BaMgZn2Al in I-4m2 by DFT-r2SCAN -> V_zz at the Ba nucleus 2.96 ×10²¹ V/m², asymmetry parameter of the electric field gradient at Ba 0.00, absolute value of the nuclear quadrupole coupling constant of barium 16.9 MHz, highest zero-field quadrupole resonance frequency of the Ba nuclei 8.45 MHz, V_zz at the Mg nucleus 0.52 ×10²¹ V/m², asymmetry parameter of the electric field gradient at Mg 0.00
Zr2AgC in #63 by DFT-r2SCAN -> V_zz at the Ag nucleus 6.04 ×10²¹ V/m², asymmetry parameter of the electric field gradient at Ag 0.47, V_zz at the C nucleus 0.58 ×10²¹ V/m², asymmetry parameter of the electric field gradient at C 0.28
Sr2AgPtO6 in P21/c by DFT-r2SCAN -> V_zz at the Ag nucleus -1.36 ×10²¹ V/m², asymmetry parameter of the electric field gradient at Ag 0.48, V_zz at the Sr nucleus -4.15 ×10²¹ V/m², asymmetry parameter of the electric field gradient at Sr 0.34, absolute value of the nuclear quadrupole coupling constant of strontium 30.6 MHz, highest zero-field quadrupole resonance frequency of the Sr nuclei 5.05 MHz
Zr2Zn3In in #69 by DFT-r2SCAN -> V_zz at the In nucleus 8.12 ×10²¹ V/m², asymmetry parameter of the electric field gradient at In 0.08, absolute value of the nuclear quadrupole coupling constant of indium 152 MHz, highest zero-field quadrupole resonance frequency of the In nuclei 25.2 MHz
Pt2RhIn in #123 by DFT-r2SCAN -> V_zz at the Rh nucleus -2.78 ×10²¹ V/m², asymmetry parameter of the electric field gradient at Rh 0.00, V_zz at the In nucleus 1.78 ×10²¹ V/m², asymmetry parameter of the electric field gradient at In 0.00, absolute value of the nuclear quadrupole coupling constant of indium 33.3 MHz, highest zero-field quadrupole resonance frequency of the In nuclei 5.55 MHz
PdF2 in P3121 by DFT-r2SCAN -> V_zz at the F nucleus 15.7 ×10²¹ V/m², asymmetry parameter of the electric field gradient at F 0.88
V12AlAs3 in #47 by DFT-r2SCAN -> V_zz at the Al nucleus 0.23 ×10²¹ V/m², asymmetry parameter of the electric field gradient at Al 0.43, absolute value of the nuclear quadrupole coupling constant of aluminum 0.808 MHz, highest zero-field quadrupole resonance frequency of the Al nuclei 0.234 MHz
Hf4CoAu in #123 by DFT-r2SCAN -> V_zz at the Co nucleus -1.55 ×10²¹ V/m², asymmetry parameter of the electric field gradient at Co 0.00, absolute value of the nuclear quadrupole coupling constant of cobalt 15.7 MHz, highest zero-field quadrupole resonance frequency of the Co nuclei 3.36 MHz
AgAuBr4 in #15 by r2SCAN+rVV10 -> V_zz at the Ag nucleus -4.52 ×10²¹ V/m², asymmetry parameter of the electric field gradient at Ag 0.16
DyCuIn in #189 by DFT-r2SCAN -> V_zz at the In nucleus -6.69 ×10²¹ V/m², asymmetry parameter of the electric field gradient at In 0.08, absolute value of the nuclear quadrupole coupling constant of indium 125 MHz, highest zero-field quadrupole resonance frequency of the In nuclei 20.8 MHz
CeZnIn in #194 by DFT-r2SCAN -> V_zz at the Zn nucleus 6.38 ×10²¹ V/m², asymmetry parameter of the electric field gradient at Zn 0.03, absolute value of the nuclear quadrupole coupling constant of zinc 18.8 MHz, highest zero-field quadrupole resonance frequency of the Zn nuclei 5.65 MHz, V_zz at the In nucleus 5.93 ×10²¹ V/m², asymmetry parameter of the electric field gradient at In 0.05
RaSrCe2O6 in #11 by DFT-r2SCAN -> V_zz at the Ra nucleus 10.7 ×10²¹ V/m², asymmetry parameter of the electric field gradient at Ra 0.16, V_zz at the Sr nucleus -8.36 ×10²¹ V/m², asymmetry parameter of the electric field gradient at Sr 0.31, absolute value of the nuclear quadrupole coupling constant of strontium 61.7 MHz, highest zero-field quadrupole resonance frequency of the Sr nuclei 10.2 MHz
LiAc2SbS6 in P21/c by DFT-r2SCAN -> V_zz at the Sb nucleus 5.33 ×10²¹ V/m², asymmetry parameter of the electric field gradient at Sb 0.13, absolute value of the nuclear quadrupole coupling constant of antimony 70.0 MHz, highest zero-field quadrupole resonance frequency of the Sb nuclei 20.9 MHz
Sr2Ni2Ag in #71 by DFT-r2SCAN -> V_zz at the Sr nucleus -5.34 ×10²¹ V/m², asymmetry parameter of the electric field gradient at Sr 0.97, absolute value of the nuclear quadrupole coupling constant of strontium 39.4 MHz, highest zero-field quadrupole resonance frequency of the Sr nuclei 6.03 MHz, V_zz at the Ni nucleus 2.19 ×10²¹ V/m², asymmetry parameter of the electric field gradient at Ni 0.10
Cs3Rb3Te2Se4 in #189 by r2SCAN+rVV10 -> V_zz at the Cs nucleus 2.12 ×10²¹ V/m², asymmetry parameter of the electric field gradient at Cs 0.37, absolute value of the nuclear quadrupole coupling constant of cesium 0.176 MHz, highest zero-field quadrupole resonance frequency of the Cs nuclei 0.037 MHz, V_zz at the Rb nucleus -1.72 ×10²¹ V/m², asymmetry parameter of the electric field gradient at Rb 0.77
Lu3TaO7 in #62 by DFT-r2SCAN -> V_zz at the Ta nucleus 20.6 ×10²¹ V/m², asymmetry parameter of the electric field gradient at Ta 0.30, absolute value of the nuclear quadrupole coupling constant of tantalum 1579 MHz, highest zero-field quadrupole resonance frequency of the Ta nuclei 335 MHz